First-principles data

Crystal, Space group, Case, Theory, Remark, Result
zinc-blende aluminum arsenide, #216, "scandium atom occupying an aluminum lattice site, charge 0, atom: As with 3 Al at 2.44 to 2.45 Å and 1 Sc at 2.60 Å, 2.6 Å from the defect", DFT (r2SCAN), -, ground-state Bader charge of As -1.92 e; defect-induced change in the Bader charge on arsenic 0.07 e
zinc-blende gallium arsenide, #216, "gallium-vacancy pair (Ga_As–V_As), charge -1", DFT (r2SCAN), -, "Bader effective charge of an individual As atom at a distance of 5.2 Å from the defect center -0.66 e; avg. Bader charge (2 As sites, 5.3 Å from defect center) -0.67 e; Bader effective charge of an individual As atom at a distance of 5.9 Å from the defect center -0.66 e"
bare In0.5Ga0.5As(110), -, "surface As atom (bonded to Ga and In, and to O of the adsorbate; 1.1 Å above the adsorbate-free surface's top heavy atom) beside intact adsorbed O2, coverage 0.69 per nm²", r²SCAN on r²SCAN+rVV10 geometries, the alloy is an ordered stand-in; a bond of the surface opens, "Bader charge on As in the ground state 0.18 e; net Bader charge of the core-ionized arsenic atom, core-hole charge included 0.16 e"